Simulation summary

1. Mo(CO)6 adsorbed on Si(100)-(2×1), with one H on each dimer atom, coverage 0.85 per nm², intact: ωB97M-V//r2SCAN+rVV10 (remark: not checked against measurements) adsorption energy (negative if bound) -0.51 eV
2. OH adsorbed on hydroxylated α-Al2O3(0001), with 15.3 bridging OH per nm², adsorbed without dissociation, 0.73/nm²: rev-vdW-DF2//r2SCAN+rVV10 (remark: not checked against measurements; at best metastable, as a reacted form is lower in r2SCAN+rVV10) adsorption energy (negative if bound) -0.66 eV
3. Rh(acac)(cod) adsorbed on Rh(111) precovered with 5.7 NH per nm², 1.57 nm² cell, acac: acetylacetonate, cod: 1,5-cyclooctadiene: RPBE//rev-vdW-DF2 (remark: the same calculation in rev-vdW-DF2 missed its lab check on clean surfaces) adsorption energy (negative if bound) 0.49 eV
4. tetrahydrofuran adsorbed on α-cristobalite SiO2(101) with 4.9 single silanols per nm², adsorbed without dissociation, 0.61/nm²: HSE06-D3//r2SCAN+rVV10 (remark: the same calculation in r2SCAN+rVV10 missed its lab check) adsorption energy (negative if bound) -0.83 eV
5. N2O adsorbed on freestanding monolayer h-BN, adsorbed without dissociation, 0.74/nm²: rev-vdW-DF2//r2SCAN+rVV10 (remark: not checked against measurements) adsorption energy (negative if bound) -0.15 eV
6. Si(OH)(OtBu)3 adsorbed on bare Cu(111), adsorbed without dissociation, 0.67/nm²: r2SCAN+rVV10 (remark: this method missed its lab check) adsorption energy (negative if bound) -1.31 eV
7. SiCl4 adsorbed on hydroxylated monoclinic HfO2(-111), with 2.3 terminal OH, 2.3 bridging OH and 2.3 H2O per nm², adsorbed without dissociation, 0.76/nm²: RPBE-D3//r2SCAN+rVV10 (remark: not checked against measurements; at best metastable, as a reacted form is lower in r2SCAN+rVV10; a bond of the surface opens) adsorption energy (negative if bound) -0.71 eV
8. Ge(100)-(2×1) with one OH and one H on each dimer (OH all on the same side of the row) and adsorbed H2O, adsorbed without dissociation, 0.78/nm²: RPBE-D3//r2SCAN+rVV10 (remark: not checked against measurements) adsorption energy (negative if bound) -0.58 eV
9. PH3* on Ir(111): r2SCAN+rVV10//rev-vdW-DF2 (remark: the same calculation in rev-vdW-DF2 missed its lab check; some starts fell apart, so it may be short-lived) adsorption energy (negative if bound) -2.20 eV
10. Ni(acac)2 adsorbed on Al/Ni-terminated NiAl(110) precovered with 1.2 acac per nm², 1.64 nm² cell, acac: acetylacetonate: RPBE//rev-vdW-DF2 (remark: the same calculation in rev-vdW-DF2 missed its lab check on clean surfaces) adsorption energy (negative if bound) 0.99 eV, change in adsorption energy from the clean surface (positive if weaker) 0.92 eV
11. MeOH adsorbed on bare monoclinic ZrO2(-111), coverage 0.75 per nm², intact: RPA@PBEsol//r2SCAN+rVV10 (remark: not checked against measurements) adsorption energy (negative if bound) -1.24 eV
12. SiH4 on the bare tungsten (110) surface, adsorbed without dissociation, 0.88/nm²: RPA@PBEsol//r2SCAN+rVV10 (remark: not checked against measurements; the RPA's k-mesh may be too coarse; partly dissociated, with a bond stretched by over 18%; at best metastable, as a reacted form is lower in r2SCAN+rVV10) adsorption energy (negative if bound) -2.57 eV
13. O2 on hydroxylated rutile SnO2(110) (4.7 terminal OH, 4.7 bridging OH per nm²), adsorbed without dissociation, 0.78/nm²: RPBE-D3//r2SCAN+rVV10 (remark: not checked against measurements; depends on the slab's thickness) adsorption energy (negative if bound) -0.10 eV
14. atomic Cl adsorbed on bare rutile TiO2(110), adsorbate density 0.87 nm^-2: HSE06-D3//r2SCAN+rVV10 (remark: not checked against measurements; the program warned about an electronic state; a self-trapped state could be lower; the gap nearly closes, so it's sensitive to the cell and method; depends on the slab's thickness; a bond of the surface opens) adsorption energy (negative if bound) -0.12 eV, adsorption energy (against half a free Cl2 molecule) 1.19 eV
15. AlCl3 adsorbed on the clean InAs(110) surface, adsorbed without dissociation, 0.64/nm²: ωB97M-V//r2SCAN+rVV10 (remark: the same calculation in r2SCAN+rVV10 missed its lab check; counts from the monomer, though the vapour can be largely dimers) adsorption energy (negative if bound) -2.17 eV
16. SiO adsorbed on the Si-terminated C54 TiSi2(111) surface: optB88-vdW//rev-vdW-DF2 (remark: the same calculation in rev-vdW-DF2 missed its lab check) adsorption energy (negative if bound) -2.22 eV, formation energy (against H2O(g), SiH4(g) and H2(g)) -0.99 eV
17. Si2H6 adsorbed on Si-terminated NbSi2(10-12) precovered with 5.2 I per nm², 1.53 nm² surface supercell: r2SCAN+rVV10//rev-vdW-DF2 (remark: the same calculation in rev-vdW-DF2 missed its lab check on clean surfaces; the surface itself rearranges; an adsorbed state may be short-lived) adsorption energy (negative if bound) -0.43 eV
18. N2H4 adsorbed on the Mo(110) surface precovered with 6.2 × 10^14 Br atoms/cm², 1.12 nm² surface supercell: rev-vdW-DF2 (remark: this method missed its lab check on clean surfaces) adsorption energy (negative if bound) -1.50 eV, change in adsorption energy from the clean surface (positive if weaker) 0.23 eV
19. trifluoroacetylacetone (enol) adsorbed on β-Si3N4(0001) with 6.0 NH2 and 6.0 NH per nm², coverage 0.67 per nm², intact: RPBE-D3//r2SCAN+rVV10 (remark: not checked against measurements; at best metastable, as a reacted form is lower in r2SCAN+rVV10) adsorption energy (negative if bound) -0.53 eV
20. atomic N adsorbed on Si0.5Ge0.5(100), with OH on each dimer's Si and H on its Ge, on alternate sides of the row, coverage 0.82 per nm²: RPBE-D3//r2SCAN+rVV10 (remark: not checked against measurements; the gap nearly closes, so it's sensitive to the cell and method; one random arrangement of the alloy; a bond of the surface opens) adsorption energy (negative if bound) -4.57 eV, adsorption energy (against half a free N2 molecule) 0.49 eV
21. Hf(NEtMe)4 adsorbed on hydroxylated bixbyite Y2O3(111), with 3.1 bridging OH per nm², adsorbed without dissociation, 0.52/nm²: HSE06-D3//r2SCAN+rVV10 (remark: not checked against measurements; at best metastable, as a reacted form is lower in r2SCAN+rVV10; a bond of the surface opens) adsorption energy (negative if bound) -2.53 eV
22. EtOH adsorbed on bare β-Ga2O3(010), adsorbed without dissociation, 0.73/nm²: r2SCAN+rVV10 (remark: the surface is metastable, as it has a lower form) adsorption energy (negative if bound) -2.02 eV
23. acetylacetone (enol) adsorbed on bare wurtzite ZnO(10-10), coverage 0.75 per nm², intact: rev-vdW-DF2//r2SCAN+rVV10 (remark: at best metastable, as a reacted form is lower in r2SCAN+rVV10) adsorption energy (negative if bound) -1.28 eV
24. SiMe2(NMe2)2 adsorbed on bare Co(0001), adsorbed without dissociation, 1.19/nm²: r2SCAN+rVV10 (remark: this method missed its lab check) adsorption energy (negative if bound) -1.42 eV